DFT results

Within HSE06 hybrid DFT, LaYPdCu [F-43m] is found to have an average DOS within approximately ±0.4 eV of the Fermi level of 0.584 states/eV per atom. Within HSE06 hybrid DFT, S substituting for B in MoAlB4 [Immm] (1 in 16) is found to have an average DOS within approximately ±0.4 eV of the Fermi level of 0.178 states/eV per atom. Within DFT (PBEsol), H_i^0 in Ag2SnGeTe4 [Fmm2] (32-atom simulation cell) is found to have an average DOS within approximately ±0.4 eV of the Fermi level of 0.262 states/eV per atom. Within revTPSS, C14 Be2W is found to have an average DOS within approximately ±0.4 eV of the Fermi level of 0.246 states/eV per atom. 2H-NbS2 [P63/mmc] was studied in MS-B86bl, where its average DOS within approximately ±0.4 eV of the Fermi level equals 0.709 states/eV per atom. V_Sr^0 (site 2 of 3) in Ba2Sr8Mg [P4/mmm] (33-atom simulation cell) was studied in r2SCAN+SOC, where its average DOS within approximately ±0.4 eV of the Fermi level equals 1.436 states/eV per atom. Within DFT-LDA, Ta4AlSi [P4/mcc] is found to have an average DOS within approximately ±0.4 eV of the Fermi level of 0.611 states/eV per atom. HfAl2Ga [F222] was studied in HSE06 hybrid DFT, where its average DOS within approximately ±0.4 eV of the Fermi level equals 0.244 states/eV per atom.